Computed values

## unpassivated (10-10) face of wurtzite ZnO, ordered monolayer of the phosphonic acid C2H7O3P (R-PO(OH)2 → RPO3H* + H*, R = ethyl, H* on a surface anion), 2-molecule cell, 3.98 molecules/nm²
r2SCAN+rVV10 on rev-vdW-DF2 geometries results
remark: this kind of calculation missed its lab check; such changes were mostly too negative; a proton has passed between the heads, so the equation gives their average form
change in work function on coating (the step in the vacuum level, with no band bending): -0.14 eV

## bare Ti(0001), ordered monolayer of the phosphonic acid C8H19O3P (R-PO(OH)2 → RPO3H* + ½ H2, R = octyl), 3.85 molecules per nm², 2 per cell
BEEF-vdW on rev-vdW-DF2 geometries results
remark: this kind of calculation missed its lab check; r2SCAN+rVV10's magnetism here may be an artefact; such changes were mostly too negative; a packing with broken molecules is lower, so the layer may not last; without spin, though the layer may be magnetic
change in work function on coating: -1.99 eV

## α-quartz SiO2(10-10) with 7.6 vicinal silanols per nm², ordered monolayer of the aminosilane C16H37NSi (O-H* + R-SiMe2(NMe2) → O-SiMe2R* + HNMe2, R = dodecyl), 2-molecule cell, 2.55 molecules/nm²
r2SCAN+rVV10 on rev-vdW-DF2 geometries results
remark: this kind of calculation missed its lab check; such changes were mostly too negative
change in work function on coating (the step in the vacuum level, with no band bending): -1.13 eV

## (111) face of bare platinum, ordered monolayer of the amine C18H39N (R-NH2 → RNH2*, R = octadecyl), 2-molecule cell, 4.28 molecules/nm²
r2SCAN+rVV10 on rev-vdW-DF2 geometries results
remark: this kind of calculation missed its lab check; such changes were mostly too negative
change in work function on coating: -3.47 eV

## clean RuO$_2$(110) surface, ordered monolayer of the carboxylic acid C19H38O2 (R-COOH → RCOO* + H*, R = octadecyl, H* on a surface anion), 2-molecule cell, 5.1 molecules/nm²
r2SCAN+rVV10 on rev-vdW-DF2 geometries results
remark: this kind of calculation missed its lab check; r2SCAN+rVV10's magnetism here may be an artefact; such changes were mostly too negative; not every molecule is bonded to the surface; protons moved, so the layer isn't quite the equation's product; without spin, though the layer may be magnetic
change in work function on coating: -1.11 eV

## (111) face of bare silver, ordered monolayer of the phosphonic acid C6H6F9O3P (R-PO(OH)2 → RPO3H* + ½ H2, R = 1H,1H,2H,2H-perfluorohexyl), 1-molecule cell, 2.32 molecules/nm²
r2SCAN+rVV10 on rev-vdW-DF2 geometries results
remark: this kind of calculation missed its lab check; such changes were mostly too negative
change in work function on coating: 0.78 eV

## (111) face of bare iridium, ordered monolayer of the carboxylic acid C13H26O2 (R-COOH → RCOO* + ½ H2, R = dodecyl), 1-molecule cell, 5.24 molecules/nm²
r2SCAN+rVV10 on rev-vdW-DF2 geometries results
remark: this kind of calculation missed its lab check; such changes were mostly too negative
change in work function on coating: -2.37 eV

## clean TiN(100) surface, ordered monolayer of the alcohol C4H10O (R-OH → RO* + ½ H2, R = butyl), 2-molecule cell, 3.2 molecules/nm²
r2SCAN+rVV10 on rev-vdW-DF2 geometries results
remark: this kind of calculation missed its lab check; such changes were mostly too negative
change in work function on coating: 0.19 eV

## (0001) face of bare cobalt, ordered monolayer of the thiol C11H22S (R-SH → RS* + ½ H2, R = undec-10-enyl), 1-molecule cell, 4.76 molecules/nm²
r2SCAN+rVV10 on rev-vdW-DF2 geometries results
remark: this kind of calculation missed its lab check; such changes were mostly too negative
change in work function on coating: -1.53 eV

## (111) face of bare nickel, ordered monolayer of the carboxylic acid C3H6O2 (R-COOH → RCOO* + ½ H2, R = ethyl), 2-molecule cell, 5.5 molecules/nm²
r2SCAN+rVV10 on rev-vdW-DF2 geometries results
remark: this kind of calculation missed its lab check; such changes were mostly too negative
change in work function on coating: -1.35 eV

## clean TiC(100) surface, ordered monolayer of the phosphonic acid C12H27O3P (R-PO(OH)2 → RPO3H* + ½ H2, R = dodecyl), 2-molecule cell, 3.06 molecules/nm²
rev-vdW-DF2 results
remark: this kind of calculation missed its lab check; such changes were mostly too negative
change in work function on coating: -0.24 eV

## bare WC(0001), ending in W, ordered monolayer of the thiol C6H6S (R-SH → RS* + ½ H2, R = phenyl), 2-molecule cell, 4.55 molecules/nm²
rev-vdW-DF2 results
remark: this kind of calculation missed its lab check; such changes were mostly too negative
change in work function on coating: -2.18 eV

## clean MgO(100) surface, ordered monolayer of the thiol C18H38S (R-SH → RS* + H*, R = octadecyl, H* on a surface anion), 1-molecule cell, 3.79 molecules/nm²
BEEF-vdW on rev-vdW-DF2 geometries results
remark: this kind of calculation missed its lab check; such changes were mostly too negative; protons moved, so the layer isn't quite the equation's product
change in work function on coating (the step in the vacuum level, with no band bending): -0.96 eV

## bare CoSi2(111), ending in a Si-Co-Si trilayer, ordered monolayer of the carboxylic acid C5H10O2 (R-COOH → RCOO* + ½ H2, R = butyl), 3.28 molecules per nm², 2 per cell
optB88-vdW on rev-vdW-DF2 geometries results
remark: this kind of calculation missed its lab check; such changes were mostly too negative; noisy by about 0.05 eV
change in work function on coating: -2.11 eV

## adsorbate-free anatase TiO$_2$(101), ordered monolayer of the phosphonic acid C12H24F3O3P (R-PO(OH)2 → RPO3H* + H*, R = 12,12,12-trifluorododecyl, H* on a surface anion), 2-molecule cell, 3.45 molecules/nm²
optB88-vdW on rev-vdW-DF2 geometries results
remark: this kind of calculation missed its lab check; such changes were mostly too negative
change in work function on coating (the step in the vacuum level, with no band bending): -0.01 eV

## clean rutile SnO$_2$(110), ordered monolayer of the carboxylic acid C7H5F9O2 (R-COOH → RCOO* + H*, R = 1H,1H,2H,2H-perfluorohexyl, H* on a surface anion), 1-molecule cell, 2.33 molecules/nm²
optB88-vdW on rev-vdW-DF2 geometries results
remark: this kind of calculation missed its lab check; sensitive to the slab's thickness; such changes were mostly too negative
change in work function on coating (the step in the vacuum level, with no band bending): -0.81 eV